Computed values

[r2SCAN+rVV10] film of LaNi2 (110) on YAg (110): W_sep = 2.60 J/m², closest atomic contact across the interface = 2.60 Å, work function of LaNi2 minus that of YAg = -0.676 eV
[r2SCAN+rVV10] film of Ba2ZrS4 (001) on triclinic HfZrO4 (001) [baddeleyite (001)]: W_sep = 1.14 J/m², closest atomic contact across the interface = 2.63 Å, interfacial dipole shift = -1.51 eV